DFT results

compound	theory	remark	relative energy ΔE at the permeation TS (vs. free atom) [eV]
single Si atom on a pristine freestanding 1H-WS2 monolayer	RPBE-D3(0) on r2SCAN+rVV10 geometries	r2SCAN+rVV10 missed the one such barrier measured; bonds of the sheet break open; partly strain, at r2SCAN+rVV10's lattice constant	2.11
one Se atom on free-standing pristine monolayer 1H-MoS2	HSE06-D3(BJ) on r2SCAN+rVV10 geometries	r2SCAN+rVV10 missed the one such barrier measured; bonds of the sheet break open; the guest pulls one of the sheet's atoms from its place; partly strain, at r2SCAN+rVV10's lattice constant	5.27